Cu8In [#139] was studied in HSE06 (remark: doubtful: it includes the strain energy of another functional's geometry), where its formation energy equals 0.0 eV per atom.
Ti6Ir7Al16 [#225] was studied in PBEsol, where its formation energy equals -0.8 eV per atom.
Within rev-vdW-DF2, Zn2SnGeS6 [R3] is found to have a formation energy of -0.5 eV per atom.
SnGeTe4 [I-4] was studied in PET-MAD-S 1.6+D3(BJ) (machine-learned potential), where its formation energy equals -0.1 eV per atom.
ZrTeSe [Cm] was studied in vdW-DF3-opt2, where its formation energy equals -1.1 eV per atom.
Within HSE06, Sr2AgSbO6 [#87] is found to have a formation energy of -1.7 eV per atom.
Ca2PtSi [#11] was studied in HSE06, where its formation energy equals -0.8 eV per atom.
Within PBEsol, LaY5Bi6 [#12] is found to have a formation energy of -1.0 eV per atom.
Within PET-OMAD-S (machine-learned potential), Hf3ZrPt4Ga2Bi2 [#5] is found to have a formation energy of -0.8 eV per atom.
BaNiGa3 [#107] was studied in PBEsol, where its formation energy equals -0.4 eV per atom.
Within SevenNet-0 (machine-learned potential), Mg5MnS6 [#12] is found to have a formation energy of -1.3 eV per atom.
Within PBEsol, Co7Pd2Ni5 [#156] is found to have a formation energy of 0.1 eV per atom.
Within LDA, HfSb2 [I4/mcm] (remark: doubtful: it includes the strain energy of another functional's geometry) is found to have a formation energy of -0.5 eV per atom.
Within PBEsol, CaLaInGa [#216] is found to have a formation energy of -0.5 eV per atom.
Sr3MgIn [#63] was studied in r2SCAN+SOC (remark: doubtful: it includes the strain energy of another functional's geometry), where its formation energy equals -0.3 eV per atom.
Within MACE-MPA-0 (machine-learned potential), TiMoN [I41md] is found to have a formation energy of -0.9 eV per atom.
Zn5S2Te3 [#119] was studied in r2SCAN, where its formation energy equals -0.7 eV per atom.
ZnGeSbAs [#24] was studied in LDA (remark: doubtful: it includes the strain energy of another functional's geometry), where its formation energy equals 0.0 eV per atom.
Pb3O4 [P42/mbc] was studied in r2SCAN, where its formation energy equals -1.2 eV per atom. As measured, it has a formation enthalpy of -171.7 kcal/mol (red lead, 298 K).
Ti4CuZn [P4/mmm] was studied in HSE06 (remark: doubtful: it includes the strain energy of another functional's geometry), where its formation energy equals -0.1 eV per atom.
Within PBEsol, HgZnSTe [#115] is found to have a formation energy of -0.3 eV per atom.
KMnCl3 (potassium manganese trichloride) [#11] was studied in PBEsol (remark: not the ground state), where its formation energy equals -1.4 eV per atom. In the lab, KMnCl3 (phase not stated) shows a formation enthalpy of -223.4 kcal/mol (298 K, solution calorimetry).
Mg3HfNi4 [#123] was studied in MACE-MPA-0 (machine-learned potential), where its formation energy equals -0.2 eV per atom.
ThCrS3 [Pnma] was studied in HSE06 (remark: not the ground state; doubtful: it includes the strain energy of another functional's geometry), where its formation energy equals -1.6 eV per atom.
Within SevenNet-0 (machine-learned potential), Y9Al3SO2 [#164] is found to have a formation energy of -1.2 eV per atom.
MnRhTe [F-43m] was studied in r2SCAN (remark: doubtful: it includes the strain energy of another functional's geometry), where its formation energy equals -0.5 eV per atom.
Pt4AgCu5 [#123] was studied in PET-MAD-S 1.6 (machine-learned potential), where its formation energy equals -0.1 eV per atom.
Within LDA, Ru3NiAl6 [Amm2] (remark: doubtful: it includes the strain energy of another functional's geometry) is found to have a formation energy of -0.6 eV per atom.
CaAl2Se4 [#97] was studied in PET-MAD-S 1.6 (machine-learned potential), where its formation energy equals -1.4 eV per atom.
Mg2Co3Ga [#194] was studied in PBEsol, where its formation energy equals -0.1 eV per atom.
Within SevenNet-l3i5 (machine-learned potential), KNaTl2O2 [#8] is found to have a formation energy of -1.0 eV per atom.
Hf5Zr3N8O4 [Imm2] was studied in HSE06, where its formation energy equals -2.3 eV per atom.